DFT results

According to r2SCAN meta-GGA, the (11-20) surface of Ba2MgAu6Si [R-3m] (6.7 Å film) (remark: doubtful) has a N(E) within ~0.2 eV of E_F of 0.224 states/eV per atom.
According to r2SCAN meta-GGA, the (110) face of MgRuIrSn [F-43m] (8.9 Å thick film) has a N(E) within ~0.2 eV of E_F of 0.587 states/eV per atom.
At the DFT (PBEsol) level, the (110) surface of VW3 [Fm-3m] (4.4 Å film) (remark: doubtful) shows a N(E) within ~0.2 eV of E_F of 1.192 states/eV per atom.
At the rev-vdW-DF2 level, the (10-10) surface of LaPdSn [P-62m] (19.7 Å film) shows a N(E) within ~0.2 eV of E_F of 0.462 states/eV per atom.
At the r2SCAN+SOC level, the (10-10) surface of La2Zn6Ge3 [P-62m] (6.6 Å film) (remark: doubtful) shows a N(E) within ~0.2 eV of E_F of 0.392 states/eV per atom.
According to r2SCAN+rVV10, the (110) face of Ti5Ni3 [P4/mmm] (4.2 Å thick film) has a N(E) within ~0.2 eV of E_F of 1.020 states/eV per atom.
According to DFT (PBEsol), the (100) face of CaRh2GaSi [I4mm] (4.1 Å thick film) has a N(E) within ~0.2 eV of E_F of 0.744 states/eV per atom.
At the HSE06 hybrid DFT level, a (100)-cut slab of Pd2Au2Bi (≈14-Å-thick layer with the outermost Au substituted by Cu, indices in the ordered crystal's lattice basis) shows a N(E) within ~0.2 eV of E_F of 0.373 states/eV per atom.
According to DFT (PBEsol), a (0001)-cut slab of Al (roughly 14 Å in thickness, outermost Al sites occupied by Ag) (remark: doubtful) has a N(E) within ~0.2 eV of E_F of 0.485 states/eV per atom.
At the WC level, a (110)-cut slab of YScPd2 (roughly 7 Å in thickness, outermost Pd sites occupied by Cu) shows a N(E) within ~0.2 eV of E_F of 0.966 states/eV per atom.
At the N12 level, the (100) surface of CaRuCuSi2 [I-4m2] (11.9 Å film) shows a N(E) within ~0.2 eV of E_F of 0.516 states/eV per atom.
At the r2SCAN+D3(BJ)+SOC level, TiAuAl [P6_3/mmc] shows a N(E) within ~0.2 eV of E_F of 0.851 states/eV per atom.